Calculated properties

[r2SCAN] Al3Fe2La3 [C2/m]: magnetisation = 0.23 T, spin polarisation at Fermi level = -22 %
[r2SCAN] LaMn4P12 [Im-3]: states at the Fermi level = 0.28 per eV per atom
[r2SCAN] MgNi3Ti2 [P4/mmm]: quadrupole coupling size (Ti) = 5.31 MHz, highest NQR line (Ti) = 1.14 MHz
[r2SCAN] Sc8Co2Sn [C2/m] (remark: elastically unstable): density = 4.19 g/cm³
[r2SCAN] Cs2RaNb2O7 [C2/m]: energy of formation = -2.8 eV per atom
[r2SCAN] Al4Au5 [Immm]: field gradient Vzz (Al) = -1.52 ×10²¹ V/m², field gradient's asymmetry (Al) = 0.15, quadrupole coupling size (Al) = 5.40 MHz, highest NQR line (Al) = 1.61 MHz
[r2SCAN] AuHf3 [Pm-3n]: bulk modulus = 136 GPa
[r2SCAN] CaPdRuSi2 [I-4m2], 99Ru Mössbauer spectroscopy: isomer shift against Ru metal (Ru) = -0.37 mm/s, quadrupole coupling (Ru) = -0.18 mm/s, field gradient Vzz (Ru) = -2.36 ×10²¹ V/m², field gradient's asymmetry (Ru) = 0.00
[r²SCAN+rVV10] C18H11BF2N2O2 [P21]: mean Bader basin volume (C) = 10.3 Å³, mean Bader basin volume (H) = 6.2 Å³, mean Bader basin volume (B) = 1.1 Å³, mean Bader basin volume (O) = 14.7 Å³, mean Bader basin volume (N) = 11.9 Å³, mean Bader basin volume (F) = 16.3 Å³
[HSE06] K2Be2Si6O15 [Cmc21]: computed band gap = 6.7 eV
[r2SCAN] Au4Ba3Ge4 [Immm]: shear modulus = 25.7 GPa, Young's modulus = 67.5 GPa, Poisson ratio = 0.31, density = 8.78 g/cm³, hydrostatic bulk modulus = 60.0 GPa, universal anisotropy index = 0.16
[r2SCAN] MgHf4SnC2 [P-6m2]: field gradient Vzz (C) = 0.16 ×10²¹ V/m², field gradient's asymmetry (C) = 0.00